Simulation summary

With r2SCAN, we obtain for CdZn$_4$Se$_5$ (space group R3m) (remark: without LO-TO splitting) a highest zone-center phonon frequency of 240 cm⁻¹. With r2SCAN, we obtain for HfTiGe$_2$O$_8$ (space group I-4) (at 2 GPa) (remark: without LO-TO splitting) a highest zone-center phonon frequency of 815 cm⁻¹. With PET-OMat-S (machine-learned potential), we obtain for MoAl$_3$ (space group P6$_3$/mmc) (remark: without LO-TO splitting) a highest zone-center phonon frequency of 362 cm⁻¹. Calculations on PbHg3Se2Te2 (space group Cm) with PBEsol (remark: without LO-TO splitting) yield a highest zone-center phonon frequency of 172 cm⁻¹. Calculations on Ga4TeSeS2 (space group Cm) with HSE06+D3(BJ) (remark: without LO-TO splitting) yield a highest zone-center phonon frequency of 353 cm⁻¹. With HSE06, we obtain for K$_2$NaInBr$_4$ (space group P2/m) (remark: without LO-TO splitting) a highest zone-center phonon frequency of 140 cm⁻¹. With MACE-MPA-0 (machine-learned potential), we obtain for Sc$_3$RhIn$_2$ (space group P4/mmm) (remark: without LO-TO splitting) a highest zone-center phonon frequency of 213 cm⁻¹. With GAM, we obtain for SrV2O6 (space group C2/m) (remark: without LO-TO splitting) a highest zone-center phonon frequency of 949 cm⁻¹. Calculations on MgZn2S3 (space group P3m1) (at 0.5 GPa) with PBEsol (remark: without LO-TO splitting) yield a highest zone-center phonon frequency of 383 cm⁻¹. Calculations on W$_3$Fe$_5$ (space group P4/mmm) (at 4.5 GPa) with r2SCAN (remark: without LO-TO splitting) yield a highest zone-center phonon frequency of 318 cm⁻¹. Calculations on MgTe (space group P42/mnm) with r2SCAN (remark: without LO-TO splitting) yield a highest zone-center phonon frequency of 278 cm⁻¹. Calculations on BaLiMg$_2$ (space group P4/mmm) with PBEsol (remark: without LO-TO splitting) yield a highest zone-center phonon frequency of 202 cm⁻¹.